Calculated properties

compound & space group & system & method & result & experimental value \\
\hline
OsAlO4 & P21/c & - & MACE-MPA-0 (machine-learned potential) & Hill shear modulus 97.26 GPa; E_VRH 251.4 GPa; Voigt-Reuss-Hill Poisson ratio ν_VRH 0.292; longitudinal wave speed c_L in a polycrystal 6.514 km s⁻¹; v_t (polycrystal) 3.528 km s⁻¹; Debye temperature Θ_D from the average sound velocity 544.8 K & - \\
Ni2Pt3Fe & P1 & P1-ordered & SevenNet-l3i5 (machine-learned potential) & Hill shear modulus 55.23 GPa; E_VRH 150.6 GPa; highest zone-center phonon frequency of the computed cell 254.9 cm⁻¹; ΔE vs. C2/m order -33.31 meV per atom; Voigt-Reuss-Hill Poisson ratio ν_VRH 0.363; longitudinal wave speed c_L in a polycrystal 4.101 km s⁻¹ & - \\
carbon dioxide & P42/mnm & - & r2SCAN+D3(BJ) & Hill shear modulus 4.69 GPa; E_VRH 12.02 GPa; stiffness matrix element C11 10.60 GPa; stiffness matrix element C12 7.76 GPa; stiffness matrix element C13 8.22 GPa & CO2 (solid, Pa-3): Young's modulus = 13.12 GPa (80 K) \\
Ni5PtCo4 & C2/m & - & SevenNet-0 (machine-learned potential) & Hill shear modulus 69.87 GPa; E_VRH 189.8 GPa; Voigt-Reuss-Hill Poisson ratio ν_VRH 0.358; longitudinal wave speed c_L in a polycrystal 5.473 km s⁻¹; v_t (polycrystal) 2.571 km s⁻¹; Debye temperature Θ_D from the average sound velocity 383.1 K & - \\
In4Cu3 & C2/m & - & SevenNet-0 (machine-learned potential) & Hill shear modulus 16.18 GPa; E_VRH 44.98 GPa; Voigt-Reuss-Hill Poisson ratio ν_VRH 0.390; longitudinal wave speed c_L in a polycrystal 3.445 km s⁻¹; v_t (polycrystal) 1.462 km s⁻¹; Debye temperature Θ_D from the average sound velocity 180.2 K & - \\
MnFe5Pd2 & I4/mmm & - & PET-OMat-S (machine-learned potential) & Hill shear modulus 27.33 GPa; E_VRH 74.19 GPa; stiffness matrix element C11 196.7 GPa; stiffness matrix element C12 26.47 GPa; stiffness matrix element C13 73.07 GPa; stiffness matrix element C33 84.32 GPa & - \\
CuTaTe5 & Cmcm & - & rVV10 & Hill shear modulus 10.50 GPa; E_VRH 28.19 GPa; Voigt-Reuss-Hill Poisson ratio ν_VRH 0.343 & - \\
Mg2CoCuN2 & Pmmm & - & PET-OMat-S (machine-learned potential) & Hill shear modulus 49.48 GPa; E_VRH 130.4 GPa; highest zone-center phonon frequency of the computed cell 1012 cm⁻¹; Voigt-Reuss-Hill Poisson ratio ν_VRH 0.318; longitudinal wave speed c_L in a polycrystal 6.439 km s⁻¹; v_t (polycrystal) 3.328 km s⁻¹ & - \\